According to r2SCAN on r2SCAN+rVV10 geometries, a surface In atom (bonded to 5 O, and to Cl of the adsorbate; 0.8 Å below the adsorbate-free surface's top heavy atom; one of 2 alike) beside reacted SiH2Cl2 (split into ClH2Si (on O) and Cl (on In)) on In2O3(111) (bixbyite, clean surface) (at a coverage of 0.56/nm²) (remark: other products may be lower) has a ground-state Bader charge of In of 1.90 e, a final-state partial charge on In from Bader analysis, including the charge of the core hole of 2.31 e and a range of initial-state In 3d5/2 core-level shifts among like atoms (max − min) of 0.26 eV.